First-principles data

We ran DFT (r2SCAN) on Li3Pt2P [I41/amd] and found that its Pt 5d orbital occupancy per atom is 9.1, its occupied Pt 5d band centre relative to E<sub>F</sub> is -3.44 eV, its P 3p orbital occupancy per atom is 4.0 and its occupied P 3p band centre relative to E<sub>F</sub> is -4.30 eV.

We ran DFT (r2SCAN) on Ni2Sb3 [R-3c] and found that its bandwidth of hyperbolic dispersion is 0.00 eV and its mean imaginary part of the interband dielectric function from 800 to 2500 nm is 55.

We ran r²SCAN+rVV10 on orthorhombic RaSeCl [Immm] and found that its electron DOS mass m<sub>de</sub> is 2.5 m0, its N<sub>C</sub> (300 K) is 9.7e+19 per cm³, its energy difference between the first and second conduction bands is 1.52 eV, its hole effective mass m<sub>p</sub>* is 1.7 m0, its hole density-of-states effective mass is 3.6 m0 and its effective density of states in the valence band at 300 K is 1.7e+20 per cm³.

We ran DFT (r2SCAN) on orthorhombic CaPrO<sub>4</sub>B [Pnma] and found that its heat of formation is -3.25 eV per atom.

When tetragonal NbNaRb<sub>2</sub>Te<sub>4</sub> [I-42m] is calculated with r²SCAN+rVV10, the ⟨V<sub>Bader</sub>⟩(Rb) is 28.9 Å3, the ⟨V<sub>Bader</sub>⟩(Na) is 11.3 Å3, the ⟨V<sub>Bader</sub>⟩(Nb) is 18.2 Å3 and the ⟨V<sub>Bader</sub>⟩(Te) is 53.3 Å3.

We ran DFT (r2SCAN) on orthorhombic Zn<sub>3</sub>YCa<sub>2</sub> [Cmmm] and found that its Y–Zn nearest-neighbor distance is 3.04 Å and its Ca–Zn nearest-neighbor distance is 3.09 Å.

When orthorhombic Ga<sub>3</sub>Co<sub>2</sub>Eu [Cmcm] is calculated with DFT (r2SCAN), the bulk modulus is 93 GPa.

When orthorhombic GaY<sub>3</sub>S<sub>6</sub> [Cmc2<sub>1</sub>] is calculated with DFT (r2SCAN), the conduction-band effective mass is 0.87 m0.

When K2BaOsO4 [I-4m2] is calculated with DFT (r2SCAN), the Os–O nearest-neighbor distance is 1.89 Å, the K–O nearest-neighbor distance is 2.56 Å and the Ba–O nearest-neighbor distance is 2.87 Å.

We ran DFT (r2SCAN) on orthorhombic CuPtNi<sub>4</sub> [Cmmm] and found that its volume magnetization μ<sub>0M</sub> is 0.53 T and its spin polarisation at the Fermi level is -75 %.

We ran DFT (r2SCAN) on orthorhombic PdZr<sub>3</sub>O [Cmcm] and found that its bulk modulus is 160 GPa.

When AlB2-type titanium diboride [P6/mmm] is calculated with DFT (r2SCAN), the ε″ (interband, 0.5 eV) is 46, the ε″ (interband, 0.75 eV) is 45, the ε″ (interband, 1 eV) is 39, the ε″ (interband, 1.25 eV) is 34, the ε″ (interband, 1.5 eV) is 30 and the ε″ (interband, 2 eV) is 23.